First-principles data

crystal & symmetry & system & functional & remark & result \\
\hline
KScTe₂ & P3̄m1 & - & DFT (PBEsol) & - & wavenumber of the lowest-lying optical phonon at the Brillouin zone centre (negative if imaginary) 88.80 cm-1 \\
HfTi₂Ag₃ & P4/mmm & - & DFT (PBEsol) & - & wavenumber of the lowest-lying optical phonon at the Brillouin zone centre (negative if imaginary) 65.25 cm-1 \\
BaSrWMoO8 & I-4 & - & DFT (PBEsol) & - & wavenumber of the lowest-lying optical phonon at the Brillouin zone centre (negative if imaginary) 72.48 cm-1 \\
CuAlSn₂O₆ & R3 & at 4 GPa & SevenNet-0 (machine-learned potential) & - & wavenumber of the lowest-lying optical phonon at the Brillouin zone centre (negative if imaginary) 91.13 cm-1 \\
GaAl₅N₅Sb & P3m1 & - & PET-OMat-S (machine-learned potential) & - & wavenumber of the lowest-lying optical phonon at the Brillouin zone centre (negative if imaginary) 37.36 cm-1 \\
Hf2Pd & I4/mmm & - & DFT (r2SCAN) & - & wavenumber of the lowest-lying optical phonon at the Brillouin zone centre (negative if imaginary) 111.3 cm-1 \\
Hg5Se3Te2 & C2/m & - & PET-OMAD-S (machine-learned potential) & - & wavenumber of the lowest-lying optical phonon at the Brillouin zone centre (negative if imaginary) 17.33 cm-1 \\
hexagonal FeGe & P6/mmm & - & MACE-MPA-0 (machine-learned potential) & - & wavenumber of the lowest-lying optical phonon at the Brillouin zone centre (negative if imaginary) 120.3 cm-1 \\
Sn₄CGe₃ & P4̄m2 & - & DFT (r2SCAN) & metallic, and in good metals electrons carry most of the heat; the lattice part leaves out scattering by electrons, so may be too high & wavenumber of the lowest-lying optical phonon at the Brillouin zone centre (negative if imaginary) 48.29 cm-1; direction-averaged lattice contribution to the thermal conductivity at 300 K 16.27 W/m·K; lattice thermal conductivity perpendicular to the c axis at 300 K 17.80 W/m·K; lattice contribution to the c-axis thermal conductivity at 300 K 13.19 W/m·K; κ_l,avg (300 K, no isotope scattering) 17.56 W/m·K \\
CdSiN2 & I-42d & +2.4% biaxial strain in the (001) plane & r²SCAN+D4 & - & wavenumber of the lowest-lying optical phonon at the Brillouin zone centre (negative if imaginary) 121.8 cm-1; mean electronic dielectric constant ε_∞ 5.426; orientationally averaged refractive index in the long-wavelength limit 2.329; optical anisotropy Δn (n_e − n_o) -0.067 \\
TaS2 & R-3m & -2.4% uniaxial strain along [1-100] & r²SCAN+D3(BJ) & - & wavenumber of the lowest-lying optical phonon at the Brillouin zone centre (negative if imaginary) 225.6 cm-1 \\
ZrHfPt & P4/nmm & - & hybrid DFT (HSE06) & - & wavenumber of the lowest-lying optical phonon at the Brillouin zone centre (negative if imaginary) 67.45 cm-1 \\
MgCd₄S₅ & I4̄ & - & PET-OMAD-S+D3(BJ) (machine-learned potential) & - & wavenumber of the lowest-lying optical phonon at the Brillouin zone centre (negative if imaginary) 54.28 cm-1; direction-averaged lattice contribution to the thermal conductivity at 300 K 6.329 W/m·K; lattice thermal conductivity perpendicular to the c axis at 300 K 6.406 W/m·K; lattice contribution to the c-axis thermal conductivity at 300 K 6.174 W/m·K; κ_l,avg (300 K, no isotope scattering) 6.468 W/m·K \\
Mg2Ir3Zn3 & Amm2 & - & DFT (PBEsol) & - & wavenumber of the lowest-lying optical phonon at the Brillouin zone centre (negative if imaginary) 73.82 cm-1; electron-phonon mass enhancement parameter λ 0.241; electronic mean free path at T = 300 K 10.28 nm \\
Cd2Zn3Te5 & I-4m2 & +1.2% shear strain between [100] and [001] & bond-order (force field) & - & wavenumber of the lowest-lying optical phonon at the Brillouin zone centre (negative if imaginary) 44.37 cm-1 \\
Ti3AlC & Pm-3m & +2.25% uniaxial strain along [110] & SevenNet-l3i5 (machine-learned potential) & - & wavenumber of the lowest-lying optical phonon at the Brillouin zone centre (negative if imaginary) 156.1 cm-1 \\